Calculated properties

formula, symmetry, system, functional, result
Sr6N2BiSb, "Fm-3m, #225", -, PBE+D3(BJ), hole conductivity effective mass (directional harmonic mean) 0.172 m_e
Hf2TiN3, Immm, "(001) surface, 14.0 Å film", DFT-PBEsol, N(E) within ~0.2 eV of E_F 0.514 states/eV per atom
reidite (ZrSiO4), "I4_1/a, #88", "(001) surface plane, t_film = 10.5 Å", HSE06@PBE, EA 2.46 eV
Ga2AlAsSb2, Imm2, "(100) surface, 8.6 Å film", PET-MAD-S 1.6 (machine-learned potential), surface energy 0.63 J/m2